Simulation summary

- bixbyite In2O3 in Ia-3, Mg on In's site next to Zr on In's site, charge +1, spin 1/2, on the In site with 6 O at a mean 2.18 Å and the In site with 6 O at a mean 2.19 Å, about C1 symmetry: HSE06 N↑ − N↓ summed over all In atoms -0.03 electrons, N↑ − N↓ summed over all Mg atoms -0.01 electrons, N↑ − N↓ summed over all O atoms 1.03 electrons, N↑ − N↓ summed over all Zr atoms 0.00 electrons